[r2SCAN+SOC] HfZrPtSe₆ (P3m1) (remark: doubtful: it includes the strain energy of another functional's geometry): formation energy = -1.2 eV/atom
[optPBE-vdW] CaMg₂P₂O₈ (P3̄): formation energy = -2.9 eV/atom
[r2SCAN] InAlO₃ (P6₃/mmc), at 3 gigapascals: volume = 11 Å³/atom
[r2SCAN+SOC] Ti₂Ru₃IrAl₂ (P4/mmm): density of states within about 0.2 eV of the Fermi level = 0.274 states/eV per atom
[MACE-MPA-0 (machine-learned potential)] SrMgPd₂ (R3̄m): elastic constant C44 = 19.34 GPa, Poisson's ratio (Hill average) = 0.281, longitudinal speed of sound in a polycrystal = 3.682 km/s, transverse speed of sound in a polycrystal = 2.032 km/s, elastic Debye temperature = 234.6 K
[MACE-MPA-0 (machine-learned potential)] AuB₄ (R3̄m): formation energy = 0.3 eV/atom
[PBEsol] SrRuZn (P-6m2) (remark: without LO-TO splitting): highest zone-center phonon = 234 cm-1
[WC] K₄Pd₂TeSe₃ (Cm) (remark: doubtful: it includes the strain energy of another functional's geometry): energy of mixing from K2PdSe2 and K2PdTe2 in the Immm structure = 10.41 meV/atom
[r2SCAN] zincblende AlP, shear strain of +4.5% between the [110] and [001] directions: static dielectric constant = 10 [experiment: unstrained AlP (F-43m): static permittivity = 9.8 (300 K)]
[HSE06] SrHN (I4mm): theoretical smallest direct gap = 3.051 eV
[PBEsol] KBa₂BiO₅ (Immm), -3% (010) biaxial strain, out-of-plane dimension fixed: mean electronic relative permittivity = 4.293, long-wavelength refractive index (mean over directions) = 2.072
[rVV10] AsAt3 (R-3) (remark: without LO-TO splitting): highest zone-center phonon = 162 cm-1
[OFR2] YCo₂P₂ (I4/mmm): magnetic moment = 0.3 μB/atom
[HSE06] KICl (Cm): volume = 43 Å³/atom
[PBEsol] Ba3LaC4 (I4/mmm): elastic constant C44 = 27.53 GPa, Poisson's ratio (Hill average) = 0.312, longitudinal speed of sound in a polycrystal = 3.731 km/s, transverse speed of sound in a polycrystal = 1.951 km/s, elastic Debye temperature = 231.2 K
[HSE06] MgAl2TiO6 (R3): theoretical smallest direct gap = 5.386 eV
[MACE-MPA-0 (machine-learned potential)] Sc3Pt2Al (Immm), -1% biaxial strain in the (001) plane: volume = 19 Å³/atom
[HSE12] LiH₂N (Cm): theoretical smallest direct gap = 4.600 eV
[r2SCAN+D3(BJ)-ATM] AgTlI₄ (I4̄), at 3 gigapascals (remark: without LO-TO splitting): highest zone-center phonon = 153 cm-1
[mTASK] Pb₃BeN₂O (P4/mmm): theoretical band gap = 0.0 eV
[PBEsol] AlAgZn (P6̄m2): density of states within about 0.2 eV of the Fermi level = 0.405 states/eV per atom
[r2SCAN+SOC] CaAuZn2Pb (I4mm): density of states within about 0.2 eV of the Fermi level = 0.412 states/eV per atom
[N12-SX] Ba₂SSe (R3̄m): theoretical smallest direct gap = 3.226 eV
[HSE12s] BaRhAl₂ (R3̄m): density of states within about 0.2 eV of the Fermi level = 0.661 states/eV per atom, mean Fermi velocity = 5.074 10⁵ m/s
[r2SCAN] Pd₄NiAu (P4/mmm): lowest optical phonon at the zone centre (negative if imaginary) = 32.82 cm⁻¹
[PBEsol] stannite Cu2ZnGeS4 (I-42m), -0.5% biaxial strain in the (001) plane: energy relative to the unstrained cell = 0.285 meV/atom, mean in-plane stress, positive in tension = -0.504 GPa
[MS-PBEl] CdGaSbS (R3m): hole mass (harmonic mean over directions) = 0.088 m_e
[rev-vdW-DF2] ZrS₂ (P6₃mc): volume = 23 Å³/atom
[PET-OMat-S (machine-learned potential)] TiWNiAl (F4̄3m): formation energy = -0.1 eV/atom
[AM05] Ca₃ZnO (Pm3̄m): density of states within about 0.2 eV of the Fermi level = 0.651 states/eV per atom
[PET-OMat-S+D3(BJ) (machine-learned potential)] SiSe₂ (P3̄m1): highest zone-centre vibration of the computed cell = 454.2 cm⁻¹
[HSE06] cubic Fe₃O₄ (remark: doubtful: the run may have ended in a false, metastable or unconverged electronic or spin state): largest spin moment on one atom = 4.016 μB [experiment: ordered moment = 4 μB (powder, for Fe, 298 K, A (tetrahedral) site, room temperature uncertain)]